Calculated properties

Calculations on rhombohedral Bi3SbSe6 (R3m, #160) with r2SCAN+rVV10 yield a density of 7.09 g/cm3, an energy relative to the most stable decomposition products of 8 meV per atom and a cohesive energy (E_coh) of 3.06 eV/atom.
Calculations on monoclinic KNaSi2O5 (P2_1/c, #14) with HSE06 hybrid DFT yield a calculated minimum direct band gap of 6.42 eV.